Computed values

| compound | space group | case | functional | remark | surface energy [J/m2] |
|---|---|---|---|---|---|
| La$_5$Cu$_4$Zn(110) surface | P4/mmm, tetragonal | 10.2 Å film | HSEsol | doubtful: it includes the strain energy of another functional's geometry | 0.88 |
| Pt4Cu5Al | P-1 | (100) surface, 8.4 Å film | EAM (force field) | - | 2.55 |